DFT results

When Ca4N2Se [Cmcm] is calculated with SevenNet-0 (machine-learned potential), the Voigt–Reuss–Hill shear modulus is 32.17 GPa, the polycrystalline Young's modulus (Hill) is 81.79 GPa, the Hill-averaged Poisson ratio is 0.271, the polycrystalline longitudinal sound velocity is 5.702 km/s, the speed of sound (shear waves, polycrystal) is 3.196 km/s and the ΘD (elastic) is 389.3 K.
We ran PBEsol on PdFeBaP2 [F222] (lattice parameters set to BaFeNiP2 values) (remark: doubtful: the cells may be in different spin or electronic states, so their differences needn't come from the stated change) and found that its Voigt–Reuss–Hill shear modulus is 60.04 GPa and its polycrystalline Young's modulus (Hill) is 153.7 GPa.
We ran SevenNet-0 (machine-learned potential) on Zn3HgMg3O7 [R3m] and found that its Voigt–Reuss–Hill shear modulus is 33.65 GPa, its polycrystalline Young's modulus (Hill) is 91.89 GPa, its C11 is 165.9 GPa, its C12 is 85.54 GPa, its C13 is 78.10 GPa and its C33 is 212.6 GPa.
When Al4NiPt2Ru [Cmmm] is calculated with PET-OMat-S (machine-learned potential), the Voigt–Reuss–Hill shear modulus is 64.49 GPa, the polycrystalline Young's modulus (Hill) is 173.0 GPa, the Hill-averaged Poisson ratio is 0.341, the polycrystalline longitudinal sound velocity is 5.180 km/s, the speed of sound (shear waves, polycrystal) is 2.543 km/s and the ΘD (elastic) is 355.4 K.
We ran PET-OMat-S (machine-learned potential) on ordered MoPdGe0.5Si0.5 [Pmc21] and found that its Voigt–Reuss–Hill shear modulus is 71.97 GPa, its polycrystalline Young's modulus (Hill) is 191.9 GPa, its Hill-averaged Poisson ratio is 0.333, its polycrystalline longitudinal sound velocity is 5.542 km/s, its speed of sound (shear waves, polycrystal) is 2.771 km/s and its ΘD (elastic) is 375.9 K.
When PdZnLa4N4 [Cmmm] is calculated with SevenNet-0 (machine-learned potential), the Voigt–Reuss–Hill shear modulus is 35.51 GPa, the polycrystalline Young's modulus (Hill) is 95.29 GPa, the Hill-averaged Poisson ratio is 0.342, the polycrystalline longitudinal sound velocity is 4.557 km/s, the speed of sound (shear waves, polycrystal) is 2.234 km/s and the ΘD (elastic) is 283.6 K.
We ran PBEsol on ZnSnS2 [P-3m1] and found that its Voigt–Reuss–Hill shear modulus is 28.83 GPa, its polycrystalline Young's modulus (Hill) is 76.25 GPa, its C11 is 102.0 GPa, its C12 is 39.35 GPa, its C13 is 54.81 GPa and its C33 is 166.8 GPa.
When B2AsSb [R3m] is calculated with PBEsol, the Voigt–Reuss–Hill shear modulus is 101.2 GPa, the polycrystalline Young's modulus (Hill) is 236.6 GPa, the C11 is 261.5 GPa, the C12 is 50.75 GPa and the C13 is 39.47 GPa.
When Cd6S2Se3Te [Cm] is calculated with MACE-MPA-0 (machine-learned potential), the Voigt–Reuss–Hill shear modulus is 13.65 GPa, the polycrystalline Young's modulus (Hill) is 36.84 GPa, the Hill-averaged Poisson ratio is 0.349, the polycrystalline longitudinal sound velocity is 3.400 km/s, the speed of sound (shear waves, polycrystal) is 1.637 km/s and the ΘD (elastic) is 176.4 K.
We ran PBEsol on PbAl2HfO6 [Amm2] and found that its Voigt–Reuss–Hill shear modulus is 78.52 GPa, its polycrystalline Young's modulus (Hill) is 201.9 GPa, its median optical transition energy is 7.748 eV, its Hill-averaged Poisson ratio is 0.285 and its polycrystalline longitudinal sound velocity is 5.712 km/s.
When InBi2S4Cl [C2/m] is calculated with r2SCAN, the Voigt–Reuss–Hill shear modulus is 18.68 GPa, the polycrystalline Young's modulus (Hill) is 46.36 GPa, the Hill-averaged Poisson ratio is 0.240, the polycrystalline longitudinal sound velocity is 3.024 km/s and the speed of sound (shear waves, polycrystal) is 1.767 km/s.
We ran MACE-MPA-0 (machine-learned potential) on ZnSiSbP [I212121] (lattice parameters set to ZnSiSbAs values) and found that its Voigt–Reuss–Hill shear modulus is 24.59 GPa, its polycrystalline Young's modulus (Hill) is 62.54 GPa, its Hill-averaged Poisson ratio is 0.272, its polycrystalline longitudinal sound velocity is 4.397 km/s, its speed of sound (shear waves, polycrystal) is 2.462 km/s and its ΘD (elastic) is 278.3 K.
We ran SevenNet-0 (machine-learned potential) on Ni5RuMoTa [Pmm2] and found that its Voigt–Reuss–Hill shear modulus is 51.04 GPa, its polycrystalline Young's modulus (Hill) is 142.5 GPa, its Hill-averaged Poisson ratio is 0.396, its polycrystalline longitudinal sound velocity is 5.175 km/s, its speed of sound (shear waves, polycrystal) is 2.146 km/s and its ΘD (elastic) is 310.9 K.
We ran HSE06 on Al5Pt2Co2Rh [P4/mmm] (remark: doubtful) and found that its Voigt–Reuss–Hill shear modulus is 79.85 GPa, its polycrystalline Young's modulus (Hill) is 207.2 GPa, its C11 is 225.5 GPa, its C12 is 152.0 GPa, its C13 is 129.8 GPa and its C33 is 263.5 GPa.
We ran PET-MAD-S 1.6 (machine-learned potential) on ordered TaW0.5Mo2.5 [I4/mmm] and found that its Voigt–Reuss–Hill shear modulus is 96.91 GPa, its polycrystalline Young's modulus (Hill) is 248.2 GPa, its C11 is 315.2 GPa, its C12 is 137.7 GPa, its C13 is 115.6 GPa and its C33 is 327.1 GPa.
When ordered TaNiAl0.5In0.5 [P-4m2] (lattice parameters set to Ta2Pt2AlIn values) is calculated with PBEsol, the Voigt–Reuss–Hill shear modulus is 61.35 GPa, the polycrystalline Young's modulus (Hill) is 147.6 GPa, the C11 is 165.8 GPa, the C12 is 44.34 GPa, the C13 is 39.48 GPa and the C33 is 167.7 GPa.
When BiBa2Br [R-3m] is calculated with PET-OMAD-S (machine-learned potential), the Voigt–Reuss–Hill shear modulus is 13.22 GPa, the polycrystalline Young's modulus (Hill) is 32.99 GPa, the C11 is 44.32 GPa, the C12 is 18.00 GPa, the C13 is 13.92 GPa and the C33 is 25.19 GPa.
We ran PET-OMat-S (machine-learned potential) on WCrP8 [C2] and found that its Voigt–Reuss–Hill shear modulus is 77.22 GPa, its polycrystalline Young's modulus (Hill) is 191.2 GPa, its Hill-averaged Poisson ratio is 0.238, its polycrystalline longitudinal sound velocity is 6.618 km/s, its speed of sound (shear waves, polycrystal) is 3.881 km/s and its ΘD (elastic) is 512.0 K.
We ran SevenNet-0 (machine-learned potential) on Pt12Ni2Ru [I4/m] and found that its Voigt–Reuss–Hill shear modulus is 47.04 GPa, its polycrystalline Young's modulus (Hill) is 131.7 GPa, its C11 is 274.3 GPa, its C12 is 176.8 GPa, its C13 is 208.2 GPa and its C33 is 238.0 GPa.
When Y2TiIrSi2 [P-4m2] is calculated with PET-OMat-S (machine-learned potential), the Voigt–Reuss–Hill shear modulus is 52.43 GPa, the polycrystalline Young's modulus (Hill) is 134.8 GPa, the C11 is 155.2 GPa, the C12 is 81.58 GPa, the C13 is 75.72 GPa and the C33 is 168.7 GPa.
When ordered AgCl0.5I0.5 [P3m1] is calculated with PET-OMAD-S (machine-learned potential), the Voigt–Reuss–Hill shear modulus is 3.90 GPa, the polycrystalline Young's modulus (Hill) is 11.25 GPa, the C11 is 40.51 GPa, the C12 is 32.23 GPa, the C13 is 28.49 GPa and the C33 is 36.71 GPa.
When ordered Nb2MoSi1.5Ge0.5 [Immm] is calculated with PET-OMat-S (machine-learned potential), the Voigt–Reuss–Hill shear modulus is 104.4 GPa, the polycrystalline Young's modulus (Hill) is 265.5 GPa, the Γ-point frequency of the computational cell's topmost phonon branch is 458.5 cm⁻¹, the total energy with respect to the Amm2-ordered phase is -1.118 meV/atom, the Hill-averaged Poisson ratio is 0.272 and the polycrystalline longitudinal sound velocity is 6.632 km/s.
When Ni7Co [Fm-3m] is calculated with SevenNet-0 (machine-learned potential), the Voigt–Reuss–Hill shear modulus is 79.53 GPa, the polycrystalline Young's modulus (Hill) is 213.6 GPa, the C11 is 288.8 GPa, the C12 is 195.3 GPa, the C44 is 113.5 GPa and the Hill-averaged Poisson ratio is 0.343.
When CdPbCu4O6 [Pmm2] is calculated with SevenNet-0 (machine-learned potential), the Voigt–Reuss–Hill shear modulus is 23.10 GPa, the polycrystalline Young's modulus (Hill) is 61.99 GPa, the Hill-averaged Poisson ratio is 0.342, the polycrystalline longitudinal sound velocity is 3.746 km/s, the speed of sound (shear waves, polycrystal) is 1.836 km/s and the ΘD (elastic) is 257.6 K.